Computed values

a free-standing (-111) film of 6 cation layers cut from monoclinic (P21/c) HfO2, bare, doped with 1 Nb for Hf and 1 N for O per 44 Å² cell, dopants in the second cation layer by one-shot HSE06 on r2SCAN+rVV10 orbitals and geometries (remark: the same calculation in r2SCAN+rVV10 missed its lab check) → segregation energy from the film's middle (negative if favorable) -0.177 eV per Nb